Calculated properties

[r²SCAN] rhombohedral CuAu6 (R-3m): real relative permittivity (n² − k²) at 633 nm = -12, optical dielectric constant (imaginary part, 633 nm) = 5.2
[r²SCAN] orthorhombic Ni2GaSi3 (C2221): real relative permittivity (n² − k²) at 633 nm = 8.4, optical dielectric constant (imaginary part, 633 nm) = 19
[r²SCAN] hexagonal Zr2Mo3Ir (P63/mmc): real relative permittivity (n² − k²) at 633 nm = -0.38, optical dielectric constant (imaginary part, 633 nm) = 31
[r²SCAN] orthorhombic Ta3NbMn4 (Pmmm): real relative permittivity (n² − k²) at 633 nm = 21, optical dielectric constant (imaginary part, 633 nm) = 37
[r²SCAN] Ru2NbAl (Fm-3m): real relative permittivity (n² − k²) at 633 nm = 30, optical dielectric constant (imaginary part, 633 nm) = 22
[r²SCAN] monoclinic PdAu4 (C2/m): real relative permittivity (n² − k²) at 633 nm = -7.9, optical dielectric constant (imaginary part, 633 nm) = 14
[r²SCAN] tetragonal TaCo2Ru (P4/mmm): real relative permittivity (n² − k²) at 633 nm = 6.9, optical dielectric constant (imaginary part, 633 nm) = 35
[r2SCAN+rVV10] monoclinic SbN2Te2 (C2/m): real relative permittivity (n² − k²) at 633 nm = 8.5, optical dielectric constant (imaginary part, 633 nm) = 2.8
[r²SCAN] Tl2O3 (R-3c): real relative permittivity (n² − k²) at 633 nm = 6.1, optical dielectric constant (imaginary part, 633 nm) = 3.0
[r²SCAN] YRh2Al9 (I41/amd): real relative permittivity (n² − k²) at 633 nm = -1.5, optical dielectric constant (imaginary part, 633 nm) = 31
[r²SCAN] Ca2MgPd2 (P4/mbm): real relative permittivity (n² − k²) at 633 nm = -9.2, optical dielectric constant (imaginary part, 633 nm) = 9.3
[r²SCAN] tetragonal Sc3Rh2Pd (P4/mmm): real relative permittivity (n² − k²) at 633 nm = -4.5, optical dielectric constant (imaginary part, 633 nm) = 9.6